First-principles data

formula & case & method & remark & energy of adsorption, negative when adsorption is favorable [eV] \\
\hline
NH$_{2}$ adsorption complex on an amorphous SiO$_{2}$ surface carrying Si-CH$_{3}$ groups (4.1 groups/nm²) & molecularly adsorbed at 0.69 per nm² & RPBE-D3//r2SCAN+rVV10 & not checked against measurements; one small patch, and a learned potential made the glass & -0.35 \\